Calculated properties

surface-hydroxylated m-HfO<sub>2</sub>(-111) (2.3 OH_t and 2.3 OH_br per nm²), surface O atom (bonded to 2 H and Hf; donating an H bond to O; 0.1 Å above the adsorbate-free surface's top heavy atom) beside intact adsorbed SnCl4, coverage 0.76 per nm²; r2SCAN on r2SCAN+rVV10 geometries (remark: a bond of the surface opens); O Bader charge (ground state) -1.35 e; final-state partial charge on O from Bader analysis, including the charge of the core hole -0.88 e
low-cristobalite SiO<sub>2</sub> (101) facet terminated by single silanols at 4.9/nm², surface O atom (bonded to Si, and to Hf of the adsorbate; 0.4 Å below the adsorbate-free surface's top heavy atom) beside the adsorbed product of the step O-Hf(C5H5)(NMe2)2* + N2H4 → O-Hf(C5H5)(NMe2)(NHNH2)* + HNMe2 (earlier: HfCp(NMe2)3 binds at O-H and loses NMe2 as HNMe2), coverage 0.61 per nm²; r2SCAN on r2SCAN+rVV10 geometries (remark: the product may have lower forms); O Bader charge (ground state) -1.47 e; final-state partial charge on O from Bader analysis, including the charge of the core hole -0.84 e